{"compound": "ordered W0.5Mo0.5Se3", "space_group": "Amm2", "method": "DFT-PBE", "remark": "doubtful: it includes the strain energy of another functional's geometry", "formation energy per atom [eV atom⁻¹]": -0.01}